Simulation summary

Q: What does DD-PBE0 on HSE06 geometries give for the Ge(Al)–V(Al) complex in wurtzite AlN (charge +1, spin 3/2, about Cs symmetry, nucleus: Al with 4 N at 1.87 to 1.90 Å, 3.18 Å from the atom with the most spin, mean of 2 alike) (remark: the isotropic part lacks core polarization)?
A: The ²⁷Al Fermi contact coupling A_iso is -9.46 MHz and the axial part b of the aluminum-27 hyperfine interaction (A∥ = A_iso + 2b) is 0.32 MHz.

Task: estimate the DD-PBE0 on HSE06 geometries result for the Ta(Al) defect in α-Al2O3 in No. 167 (charge -1, spin 3/2, about C3 symmetry, nucleus: Al with 6 O at 1.87 to 1.99 Å, 2.69 Å from the atom with the most spin) (remark: the isotropic part lacks core polarization).
Answer: ²⁷Al Fermi contact coupling A_iso -3.08 MHz and axial part b of the aluminum-27 hyperfine interaction (A∥ = A_iso + 2b) 1.10 MHz